MoCr7 [R-3m] by DFT-r2SCAN => magnetization M 0.00 μB per atom
Ge7IrTe16 [I-4] by r²SCAN+rVV10 => magnetization M 0.00 μB per atom
K2B2Se7 [C2/c] by DFT-r2SCAN => magnetization M 0.00 μB per atom
Mn5Ti4V3 [Amm2] by DFT-r2SCAN => magnetization M 0.34 μB per atom
FeO6PdSr2 [R-3] by DFT-r2SCAN => magnetization M 0.00 μB per atom
Cu3Mn(BrO3)6 [P-1] by DFT-r2SCAN (remark: the magnetic order is undecided) => magnetization M 0.14 μB per atom
ordered HgI1.75Br0.25 [P-1] by r²SCAN+rVV10 => magnetization M 0.00 μB per atom
Cs2I4Sr [I4/mmm] by DFT-r2SCAN => magnetization M 0.00 μB per atom
BaAl2Si2O8 [C2/c] by DFT-r2SCAN => magnetization M 0.00 μB per atom
Ba7Sr8LuO2(O2)15 [P1] by r²SCAN0 (remark: the magnetic order is undecided) => magnetization M 0.02 μB per atom
siliceous ferrierite (SiO2) [Immm] by DFT-r2SCAN => magnetization M 0.00 μB per atom
In7GaO12 [C2/c] by DFT-HSE06 => magnetization M 0.00 μB per atom
C8Sc15V [P3m1] by DFT-PBEsol => magnetization M 0.00 μB per atom
HInO2 [Pmn2_1] by DFT-HSE06 => magnetization M 0.00 μB per atom
roquesite (CuInS2) by HSE06+D3 => magnetization M 0.00 μB per atom
LiH9C5O2 [P2_1/c] by r²SCAN+rVV10 => magnetization M 0.00 μB per atom
CaInPd2 [P6_3/mmc] by DFT-r2SCAN => magnetization M 0.00 μB per atom
Ca2V2O7 [P21/c] by DFT-r2SCAN => magnetization M 0.00 μB per atom
CrIn31O32 [I4mm] by DFT-r2SCAN (remark: the magnetic order is undecided) => magnetization M 0.05 μB per atom
CdO6Pb2Ru [C2/m] by DFT-r2SCAN => magnetization M 0.20 μB per atom
Bi2S5Sn2 [Pnma] by r²SCAN+rVV10 => magnetization M 0.00 μB per atom
γ-Ge4O9Pb by DFT-r2SCAN => magnetization M 0.00 μB per atom
TiNi3-type ThPd3 [P63/mmc] by DFT-r2SCAN => magnetization M 0.00 μB per atom
Hf8N2O [C2/m] by DFT-r2SCAN => magnetization M 0.00 μB per atom